Computed values

According to rev-vdW-DF2, the reaction Ti(CH3NCH2)(N(CH3)2)Cl2* → Ti(N(CH3)2)Cl2* + CH3NCH2* on Al-terminated Al3Ti(110) (remark: this method missed its lab check) has an intrinsic activation energy of the surface step, from the adsorbed reactant of 0.41 eV.
According to RPBE, a dangling bond of N3≡Ga• type near the Al0.25Ga0.75N(0001)/Al2O3 interface (0.9 Å into the Al0.25Ga0.75N from interface 1, the Ga face, (0001), of Al0.25Ga0.75N against Al2O3, total charge 0, reaction: Ga• + HF → Ga-F + H) (remark: one path at one site in one model; the released atom ends up bonded, not free; the reactants have a lower arrangement; not checked against measurements) has a forward energy barrier of 0.82 eV and a reaction energy ΔEr (EFS − EIS) of 0.43 eV.
According to r2SCAN on HSE06 geometries, Tc on Ga's site in InGaZnO4 (P2/m) (Ga and Zn ordered in rows, charge +2, spin 1, about Cs symmetry, nucleus: In with 6 O at 2.13 to 2.26 Å, 3.67 Å from the atom with the most spin, mean of 2 alike) (remark: the isotropic part lacks core polarization) has an isotropic part of the ¹¹⁵In hyperfine interaction of 24.3 MHz and a ¹¹⁵In anisotropic HF coupling A_aniso (A∥ = A_iso + 2A_aniso) of 2.00 MHz.
At the PBEsol on HSE06 geometries level, an oxygen divacancy (v_O–v_O) in hafnon (hafnium silicate) (charge -1, spin 1/2, about C1 symmetry, nucleus: Si with 3 O at 1.68 to 1.70 Å, 2.75 Å from the atom with the most spin) (remark: this charge is never the stable one) shows a spin-up minus spin-down electron count in the atom's Voronoi cell of 0.097 electrons.
According to r2SCAN+rVV10, Gd-doped monoclinic ZrO2 (P21/c) with Gd on 12.5% of cation sites and charge-compensating vacancies on 3.12% of O sites (fully relaxed, single Zr28Gd4O62 SQS) has an average Z*_Born(Gd) of 4.01 e, an average Z*_Born(Zr) of 5.24 e and an average Z*_Born(O) of -2.62 e.
According to ωB97M-V/C-PCM//B3LYP-D4, the Ge-Ge bond-breaking attack of HF2⁻(aq) on the Ge(GeH3)3-GeH3 cluster model of germanium (3 additional explicit water molecules, 1 M etchant, direct pathway without adduct formation) (remark: this method missed its lab check; ωB97M-V's barriers for Ge and SiGe are far above those from measured etch rates) has a ΔG‡ at 25 °C (maximum rise in G from the reactants or any prior minimum) of 183.5 kJ mol⁻¹ and a log₁₀(k_TST/s⁻¹) per bond (25 °C, [etchant] = 1 M) of -19.4.
At the HSE06-D3(BJ)//r2SCAN+rVV10 level, the reaction [C6H4N3]* + Mo(CO)6 → [C6H4N3]Mo(CO)5* + CO at a full inhibitor layer of benzotriazole (bound by benzotriazole + OH* → C6H4N3* + H2O; 2.1 per nm²), less one molecule per cell, on amorphous SiO2 surface with an OH density of 4.1 nm⁻² (supercell area of 1.45 nm²) (remark: not checked against measurements; from a constrained structure, not a true saddle; one patch of a glass that a learned potential made; the reference layer relaxed to a lower form; the slab has a lower form) shows an apparent activation energy relative to the separated reactants of 0.86 eV and an energy barrier with respect to the adsorbed state of 1.52 eV.
At the transition-state theory on optB88-vdW//r2SCAN+rVV10 level, HfCl4 adsorbed on a full inhibitor layer of pyridine (bound by pyridine → C5H4N* + H*; 3.8 per nm²), less one molecule per cell, on clean TiSi2(001) with the C54 structure (supercell area of 1.57 nm²) (remark: not checked against measurements; the slab has a lower form; with estimated vibrations) shows an Arrhenius E_des for intact molecular desorption at 250 °C of 0.91 eV, a base-10 logarithm of the rate constant for desorption of the intact molecule in s⁻¹ at 150 °C of 6.7, a base-10 logarithm of the rate constant for desorption of the intact molecule in s⁻¹ at 250 °C of 8.8 and a base-10 logarithm of the rate constant for desorption of the intact molecule in s⁻¹ at 350 °C of 10.2.